Calculated properties

r2SCAN ΔSCF on r2SCAN+rVV10 geometries gives an N atom (bonded to 2 C and Sn; N-C 1.45 Å, N-Sn 2.07 Å) of intact adsorbed Sn(NMe2)4 on bare cubic TaN(100), distorted (coverage 0.65 per nm²) (remark: its lab check passed, but had no case like this; the thin slab distorts; the surface is metastable, as it has a lower form; the slab is probably too thin, so it may be 0.4 eV off; at best metastable, as a reacted form is lower; the hole is probably overscreened in this small cell; a charge-transfer final state, so the main line may lie higher) a core-level N 1s binding energy (from the Fermi level, calibrated to one measured line) of 398.89 eV, a core-level N 1s binding-energy shift (relative to the substrate's own line) of 0.46 eV and a final-state (screening) part of the N 1s shift (relative to the substrate's own line) of 1.50 eV.
PBEsol ΔSCF on r2SCAN+rVV10 geometries gives a surface N atom (bonded to 3 Ti, and to Zn of the adsorbate; level with the adsorbate-free surface's top heavy atom) beside the adsorbed product of the step N-H* + ZnEt2 → N-ZnEt* + C2H6 on NH-terminated TiN(111) (1 ML of NH on the sites of the next N layer) (adsorbed at an areal density of 1.08/nm²) (remark: its lab check passed, but had no case like this; an idealized termination; the product may have lower forms) a core-level N 1s binding energy (from the Fermi level, calibrated to one measured line) of 396.27 eV and a core-level N 1s binding-energy shift (relative to the substrate's own line) of -1.17 eV.
HSE06 ΔSCF on r2SCAN+rVV10 geometries predicts that an N atom (bonded to 2 H and N, and to Hf of the surface; donating an H bond to F; one of 2 alike) of intact adsorbed N2H4 on (001) facet of monoclinic-phase HfO2, fluorinated to 7.6 bridging F per nm² (adsorbed at an areal density of 0.95/nm²) (remark: its lab check passed, but had no case like this; one of several forms of this termination; the surface is metastable, as it has a lower form) has a core-level N 1s binding energy (from the vacuum level of the adsorbate-free surface, calibrated to one measured line) of 407.21 eV.
HSE06 ΔSCF on r2SCAN+rVV10 geometries predicts that an N atom (in C12H31GaN3; bonded to H, 2 C and Ga; donating an H bond to O) of reacted Ga(NEt2)3 (turned into C12H31GaN3 (with H from the slab, on O)) on α-cristobalite SiO2(101) with 4.9 Q³ silanols/nm² (adsorbed at an areal density of 0.61/nm²) (remark: its lab check passed, but had no case like this; other products may be lower) has a core-level N 1s binding energy (from the vacuum level of the adsorbate-free surface, calibrated to one measured line) of 405.95 eV.
r2SCAN ΔSCF on r2SCAN+rVV10 geometries predicts that an N atom (in NH4, which has no bond to the surface; bonded to 4 H; donating 3 H bonds to O) of reacted NH3 (turned into NH4 (with H from the slab, with no bond to the surface)) on AlN(0001) slab with a mixed top termination of 75% Al–OH and 25% Al–H2O (adsorbed at an areal density of 1.00/nm²) (remark: its lab check passed, but had no case like this; the slab has an unscreened polarization field; the surface is metastable, as it has a lower form; the slab's own field lowers the top's lines by roughly 0.55 eV against the substrate's; other products may be lower) has a core-level N 1s binding energy (from the vacuum level of the adsorbate-free surface, calibrated to one measured line) of 406.02 eV, a core-level N 1s binding-energy shift (relative to the substrate's own line) of 4.23 eV and an initial-state part of the N 1s shift (relative to the substrate's own line) of 2.29 eV.
r2SCAN ΔSCF on r2SCAN+rVV10 geometries predicts that an N atom (in C9H17N2Zr; bonded to 2 C and Zr, and to Ge of the surface) of the adsorbed product of the step ZrCp(NMe2)3 → Zr(C5H5)(NMe2)2* + NMe2* on pristine p(2×2)-reconstructed Ge(100) with buckled dimers (adsorbed at an areal density of 0.78/nm²) (remark: its lab check passed, but had no case like this; the product may have lower forms) has a core-level N 1s binding energy (from the vacuum level of the adsorbate-free surface, calibrated to one measured line) of 403.78 eV.
PBEsol ΔSCF on r2SCAN+rVV10 geometries predicts that an N atom (in C3H10NOSn; bonded to 2 C and Sn, and to Ga of the surface) of the adsorbed product of the step O-SnMe(NMe2)2* + H2O → O-SnMe(NMe2)(OH)* + HNMe2 (earlier: SnMe(NMe2)3 binds at O-H and loses NMe2 as HNMe2) on amorphous InGaZnO4 with 6.9 OH per nm² (coverage 0.86 per nm²) (remark: its lab check passed, but had no case like this; one small patch, and a learned potential made the glass; the surface is metastable, as it has a lower form; the product may have lower forms) has a core-level N 1s binding energy (from the vacuum level of the adsorbate-free surface, calibrated to one measured line) of 404.03 eV.
r2SCAN ΔSCF on r2SCAN+rVV10 geometries gives a surface N atom (bonded to 3 Ga, and to Al of the adsorbate; 0.1 Å above the adsorbate-free surface's top heavy atom; one of 2 alike) beside reacted AlEt3 (split into C2H5Al (on Ga and N) and 2 × C2H5 (on Ga)) on bare GaN(10-10) surface (adsorbed at an areal density of 1.01/nm²) (remark: its lab check passed, but had no case like this; other products may be lower) a core-level N 1s binding energy (from the vacuum level of the adsorbate-free surface, calibrated to one measured line) of 401.59 eV, a core-level N 1s binding-energy shift (relative to the substrate's own line) of -0.20 eV, an initial-state part of the N 1s shift (relative to the substrate's own line) of -0.35 eV and a final-state (screening) part of the N 1s shift (relative to the substrate's own line) of 0.15 eV.
r2SCAN ΔSCF on r2SCAN+rVV10 geometries gives an N atom (in C6H18HfN3; bonded to 2 C and Hf; one of 2 alike) of the adsorbed product of the step Hf(NMe2)4 → Hf(NMe2)3* + NMe2* on bare Pt(111) slab (adsorbed at an areal density of 0.94/nm²) (remark: its lab check passed, but had no case like this; the program warned about the relaxation's electronic state; the product may have lower forms) a core-level N 1s binding energy (from the Fermi level, calibrated to one measured line) of 397.51 eV.
HSE06 ΔSCF on r2SCAN+rVV10 geometries predicts that an N atom (in C16H40N4Ta, which has no bond to the surface; bonded to C and Ta) of reacted Ta(NtBu)(NEt2)3 (turned into C16H40N4Ta (with H from the slab, with no bond to the surface)) on β-Si3N4(0001) with 6.0 OH and 6.0 NH per nm² (coverage 0.67 per nm²) (remark: its lab check passed, but had no case like this; the surface is metastable, as it has a lower form; other products may be lower) has a core-level N 1s binding energy (from the vacuum level of the adsorbate-free surface, calibrated to one measured line) of 402.94 eV and a core-level N 1s binding-energy shift (relative to the substrate's own line) of 0.03 eV.
RPBE ΔSCF on r2SCAN+rVV10 geometries gives an N atom (in C6H18N3Sn; bonded to 2 C and Sn, and to Si of the surface; N-C 1.48 to 1.49 Å, N-Sn 2.39 Å, N-surface Si 1.86 Å) of reacted Sn(NMe2)4 (split into C6H18N3Sn (on Ni and Si) and C2H6N (on Si)) on pristine NiSi(010) in the Pnma setting with b as the smallest lattice parameter (adsorbed at an areal density of 0.44/nm²) (remark: its lab check passed, but had no case like this; the thin slab distorts; the surface is metastable, as it has a lower form; other products may be lower) a core-level N 1s binding energy (from the Fermi level, calibrated to one measured line) of 399.06 eV.
r2SCAN ΔSCF on r2SCAN+rVV10 geometries gives an N atom (bonded to 2 C and Al) of intact adsorbed Al(NMe2)3 on bare Ir(111) slab (adsorbed at an areal density of 0.98/nm²) (remark: its lab check passed, but had no case like this) a core-level N 1s binding energy (from the Fermi level, calibrated to one measured line) of 397.03 eV.
RPBE ΔSCF on r2SCAN+rVV10 geometries gives an N atom (in H3N2; bonded to H and N, and to 2 W of the surface) of the adsorbed product of the step N2H4 → NHNH2* + H* (N2H4 dissociates at a bond to H) on W(110)-(2×1)-O (θ = 1/2, 3-fold hollow sites) (adsorbed at an areal density of 0.88/nm²) (remark: its lab check passed, but had no case like this; the product may have lower forms) a core-level N 1s binding energy (from the Fermi level, calibrated to one measured line) of 399.55 eV.
RPBE ΔSCF on r2SCAN+rVV10 geometries predicts that an N atom (in C9H24HfN3; bonded to 2 C and Hf; one of 2 alike) of reacted Hf(NEtMe)4 (split into C9H24HfN3 (on Mo and O) and C3H8N (on Mo)) on Mo(110)-(2×1)-O (θ = 1/2, 3-fold hollow sites) (adsorbed at an areal density of 0.55/nm²) (remark: its lab check passed, but had no case like this; other products may be lower) has a core-level N 1s binding energy (from the Fermi level, calibrated to one measured line) of 397.83 eV.
PBEsol ΔSCF on r2SCAN+rVV10 geometries predicts that an N atom (in C9H17N2Zr; bonded to 2 C and Zr, and to Zn of the surface; one of 2 alike) of the adsorbed product of the step ZrCp(NMe2)3 → Zr(C5H5)(NMe2)2* + NMe2* on bare w-ZnO(10-10) (adsorbed at an areal density of 0.75/nm²) (remark: its lab check passed, but had no case like this; the product may have lower forms) has a core-level N 1s binding energy (from the vacuum level of the adsorbate-free surface, calibrated to one measured line) of 403.77 eV.
HSE06 ΔSCF predicts that an added N atom (bonded to 2 Al at 1.86 to 1.91 Å, 1 Ga at 1.95 Å and 1 Zn at 1.99 Å; 1.3 Å into the amorphous Al2O3 from the interface) at an O vacancy with 2 N in place of 2 O beside it (charge +2; 1.2 Å into the amorphous Al2O3 from the interface) in a stack of amorphous Al2O3 on amorphous InGaZn4O7 (remark: atoms' shifts narrowly missed their lab check; one small model of the interface; includes a wider rearrangement of the stack) has a core-level N 1s binding energy (on a scale that puts the mean O 1s line of the amorphous Al2O3 at 531 eV, calibrated to one measured line of each element) of 397.40 eV.
r2SCAN ΔSCF on HSE06 geometries predicts that an added N atom (bonded to 1 N at 1.25 Å and 2 Ga at 1.88 to 1.92 Å; 1.1 Å into the amorphous InGa3Zn2O8 from the interface) at an O vacancy with 2 N in place of 2 O beside it (charge +6; 0.5 Å into the amorphous InGa3Zn2O8 from the interface) in a stack of amorphous InGa3Zn2O8 capped with amorphous HfO2 (remark: atoms' shifts narrowly missed their lab check; one small model of the interface; includes a wider rearrangement of the stack; an unsure alignment; atoms move off their sites; the defect has rebonded away from its first site; a final state kept from drawing electrons into an empty level) has a core-level N 1s binding energy (from the valence band maximum of amorphous InGa3Zn2O8, calibrated to one measured line) of 398.07 eV.
RPBE ΔSCF on r2SCAN+rVV10 geometries gives an N atom (bonded to 2 C and Ta) of intact adsorbed Ta(NtBu)(NEt2)3 on bare Ru(0001) slab (adsorbed at an areal density of 0.63/nm²) (remark: its lab check passed, but had no case like this) a core-level N 1s binding energy (from the Fermi level, calibrated to one measured line) of 397.73 eV.
r2SCAN ΔSCF on r2SCAN+rVV10 geometries gives a surface N atom (bonded to 2 H and Si, and to B of the adsorbate; level with the adsorbate-free surface's top heavy atom) beside intact adsorbed BF3 on NH2/H-terminated Si(100)-(2×1) (one of each per dimer, all NH2 on the same side of the dimer row) (adsorbed at an areal density of 0.85/nm²) (remark: its lab check passed, but had no case like this) a core-level N 1s binding energy (from the vacuum level of the adsorbate-free surface, calibrated to one measured line) of 404.36 eV.
RPBE ΔSCF on r2SCAN+rVV10 geometries predicts that an N atom (in NH; bonded to H, and to 3 Cu of the surface) of the adsorbed product of the step NH2* → NH* + H* (earlier: NH2 is adsorbed alone) on bare Cu(111) slab (adsorbed at an areal density of 1.14/nm²) (remark: the product may have lower forms) has a core-level N 1s binding energy (from the Fermi level, calibrated to one measured line) of 396.45 eV.
PBEsol ΔSCF on r2SCAN+rVV10 geometries gives an N atom (in C2H6N; bonded to 2 C, and to Ti of the surface) of reacted ZrCp(NMe2)3 (split into C9H17N2Zr (on Si and Ti) and C2H6N (on Ti)) on clean C54 TiSi2(001) surface (adsorbed at an areal density of 0.64/nm²) (remark: its lab check passed, but had no case like this; the thin slab distorts; the surface is metastable, as it has a lower form; other products may be lower) a core-level N 1s binding energy (from the Fermi level, calibrated to one measured line) of 398.02 eV.
r2SCAN ΔSCF on r2SCAN+rVV10 geometries gives an N atom (bonded to 2 C and Hf, and to Al of the surface) of intact adsorbed HfCp(NMe2)3 on bare Al(111) slab (adsorbed at an areal density of 0.91/nm²) (remark: its lab check passed, but had no case like this; the hole is probably overscreened in this small cell) a core-level N 1s binding energy (from the Fermi level, calibrated to one measured line) of 399.40 eV.
LAK ΔSCF on r2SCAN geometries gives an N atom (bonded to 6 Ti at 2.08 to 2.23 Å; 3.0 Å from the defect's centre; 2.1 Å into the electrode from the electrode's other outer plane) at O on N's site (4.2 Å into the electrode from the electrode's outer plane) in a stack of monoclinic HfO2(010) slab contacted on both sides by TiN(001) (remark: atoms' shifts narrowly missed their lab check; one small model of the interface; the stack has a lower, rebuilt form) a core-level N 1s binding energy (from the Fermi level, calibrated to one measured line) of 397.09 eV and a core-level N 1s binding-energy shift (relative to the mean line inside the electrode without the defect) of 0.12 eV.
PBEsol ΔSCF on HSE06 geometries predicts that an added N atom (bonded to 3 Si at 1.83 to 1.84 Å; 1.2 Å into the Si from the interface) at a Si dangling bond (backed by three Si) with N in place of the Si (charge 0; 1.2 Å into the Si from the interface) in a stack of HfO2/Si(001) (remark: atoms' shifts narrowly missed their lab check; one small model of the interface) has a core-level N 1s binding energy (from the valence band maximum of Si, calibrated to one measured line) of 397.34 eV.
RPBE ΔSCF on r2SCAN+rVV10 geometries predicts that an N atom (in C6H18N3Ti; bonded to 2 C and Ti, and to Co of the surface) of the adsorbed product of the step Ti(NMe2)4 → Ti(NMe2)3* + NMe2* on bare Co(0001) slab (adsorbed at an areal density of 1.19/nm²) (remark: its lab check passed, but had no case like this; the product may have lower forms) has a core-level N 1s binding energy (from the Fermi level, calibrated to one measured line) of 398.32 eV.
HSE06 ΔSCF on r2SCAN+rVV10 geometries gives an N atom (in C8H26HfN4; bonded to 2 C and Hf; one of 2 alike) of reacted Hf(NMe2)4 (turned into C8H26HfN4 (with H2 from the slab, on O)) on hydroxyl-covered monoclinic ZrO2(001) with a bridging OH density of 7.5 × 10¹⁴ cm⁻² (adsorbed at an areal density of 0.93/nm²) (remark: its lab check passed, but had no case like this; other products may be lower) a core-level N 1s binding energy (from the vacuum level of the adsorbate-free surface, calibrated to one measured line) of 402.69 eV.
PBEsol ΔSCF on r2SCAN+rVV10 geometries predicts that an N atom (in C16H41N4Ta; bonded to H, 2 C and Ta) of reacted Ta(NtBu)(NEt2)3 (turned into C16H41N4Ta (with H2 from the slab, on O)) on a-Al2O3 functionalized with OH at 7.2 groups/nm² (adsorbed at an areal density of 0.45/nm²) (remark: its lab check passed, but had no case like this; one small patch, and a learned potential made the glass; the surface is metastable, as it has a lower form; other products may be lower) has a core-level N 1s binding energy (from the vacuum level of the adsorbate-free surface, calibrated to one measured line) of 404.97 eV.
PBEsol ΔSCF on r2SCAN+rVV10 geometries gives an N atom (bonded to 2 C and Hf; one of 2 alike) of intact adsorbed Hf(NMe2)4 on bare InP(110) surface (adsorbed at an areal density of 0.68/nm²) (remark: its lab check passed, but had no case like this) a core-level N 1s binding energy (from the vacuum level of the adsorbate-free surface, calibrated to one measured line) of 403.08 eV.
PBEsol ΔSCF on r2SCAN+rVV10 geometries gives an N atom (in C8H23HfN4; bonded to 2 C and Hf, and to C of the surface) of reacted Hf(NMe2)4 (split into C8H23HfN4 (on C) and H (on C)) on hydrogen-free diamond(100) (2×1) symmetric-dimer surface (adsorbed at an areal density of 0.99/nm²) (remark: its lab check passed, but had no case like this; other products may be lower) a core-level N 1s binding energy (from the vacuum level of the adsorbate-free surface, calibrated to one measured line) of 404.95 eV.
r2SCAN ΔSCF predicts that an N atom (bonded to 4 Ti at 1.91 to 2.35 Å and 1 La at 2.35 Å; bonded to the added La; 0.3 Å into the electrode from the electrode's outer plane) at La on Ti's site (0.6 Å outside the electrode's outer plane) in a stack of monoclinic ZrO2(010) between TiN(001) electrodes with 5.5 more O per nm² (remark: atoms' shifts narrowly missed their lab check; one small model of the interface) has a core-level N 1s binding energy (from the Fermi level, calibrated to one measured line) of 395.85 eV and a core-level N 1s binding-energy shift (relative to the mean line inside the electrode without the defect) of -1.33 eV.
r2SCAN ΔSCF on r2SCAN+rVV10 geometries gives an N atom (in C8H26N4Sn; bonded to H, 2 C and Sn; donating an H bond to O; N-C 1.47 Å, N-Sn 2.44 Å) of reacted Sn(NMe2)4 (turned into C8H26N4Sn (with H2 from the slab, on Ge)) on Si0.5Ge0.5(100), with OH on each dimer's Si and H on its Ge, on alternate sides of the row (coverage 0.82 per nm²) (remark: its lab check passed, but had no case like this; one random arrangement of the alloy; other products may be lower) a core-level N 1s binding energy (from the vacuum level of the adsorbate-free surface, calibrated to one measured line) of 404.34 eV.
r2SCAN ΔSCF on HSE06 geometries gives an added N atom (bonded to 3 Ge at 1.90 to 1.92 Å; 1.2 Å into the Ge from the interface) at a Ge dangling bond (backed by three Ge) with N in place of the Ge (charge -2; 1.2 Å into the Ge from the interface) in a stack of Al2O3/Ge(001) (remark: atoms' shifts narrowly missed their lab check; one small model of the interface) a core-level N 1s binding energy (from the valence band maximum of Ge, calibrated to one measured line) of 396.34 eV.